DFT results

Na3AgMo2O8 (No. 166) / DFT (r2SCAN) / average volume per atom: 13.6 Å^3/atom